DFT results

Compound	Symmetry	Case	Functional	Remark	Result
orthorhombic CdS2TeZn2	Imm2, orthorhombic	-	DFT (PBEsol)	doubtful: it relaxed to a cell whose proportions differ from the given one's by over 8%	calculated max. energy gap near E_F 0.554 eV; calculated HOMO-LUMO gap 0.554 eV
monoclinic Nb3Ta3W	Cm, monoclinic	-	PET-OMAD-S (machine-learned potential)	-	transverse acoustic velocity v_T in polycrystalline form 1.544 km/s; Debye temperature (elastic) 201.4 K
hexagonal CoIrRu2	P-6m2, hexagonal	-	DFT (PBEsol)	-	C13 189.7 GPa; C33 603.8 GPa; C44 131.0 GPa; max. atomic spin moment m_s 0.981 μ_B; Voigt-Reuss-Hill Poisson ratio ν_VRH 0.282; polycrystalline longitudinal sound velocity 6.132 km/s
I3Sc	-	Y_Sc center in a sheet, 1-in-8 replacement	DFT (PBEsol)	-	electron affinity χ 4.07 eV